crystal & symmetry & system & functional & remark & result \\
\hline
Ir$_{2}$Co$_{8}$CuNi & C2 & - & PET-OMat-S (machine-learned potential) & - & lowest zone-centre optic mode frequency (negative when imaginary) 103.5 cm^-1 \\
Ga$_{6}$PAs$_{5}$ & C2 & uniaxial [100] strain of +3% & GLLB-SC & - & electron effective mass m* 0.05 m_e \\
Co4 Cu1 Mn1 Sn2 & P4/mmm & - & DFT (r2SCAN) & doubtful: it relaxed to a cell whose proportions differ from the given one's by over 8% & net magnetic moment μ 1.0 μB per atom \\
Y3Sc3AsTe5 & Cm & - & PET-MAD-S 1.6 (machine-learned potential) & - & G$_{Hill}$ 27.35 GPa; E$_{Hill}$ 70.92 GPa; isotropic Poisson ratio (VRH) 0.296; polycrystalline longitudinal sound velocity 4.055 km s⁻¹; transverse acoustic velocity v$_{T}$ in polycrystalline form 2.181 km s⁻¹; elastic Debye temperature θ$_{D}$ 242.2 K \\
VPtAl & P6$_{3}$/mmc & - & DFT (LDA) & - & net magnetic moment μ 0.0 μB per atom \\
Mg$_{2}$CoSn & P6$_{3}$/mmc & biaxially strained by +0.5% in the (0001) plane & PET-OMat-S (machine-learned potential) & - & V/N 19 Å^3/atom \\
MoW$_{8}$ & I4/mmm & - & MACE-MPA-0 (machine-learned potential) & - & G$_{Hill}$ 148.5 GPa; E$_{Hill}$ 391.7 GPa; stiffness matrix element C11 581.8 GPa; stiffness matrix element C12 250.6 GPa; stiffness matrix element C13 250.1 GPa; stiffness matrix element C33 579.3 GPa \\
Mn2IrNi3Ga2 & P-4m2 & - & BLYP & - & DOS near E$_{F}$ (about ±0.2 eV) 0.525 states/eV per atom; electron spin polarization in an energy window around E$_{F}$ -14.29 %; max. atomic spin moment m$_{s}$ 3.419 μ_B \\